compound; space group; system; theory; WF [eV]
(11-20) Al3AgNi surface; #160; 8.5 Å film; DFT (PBEsol); 4.18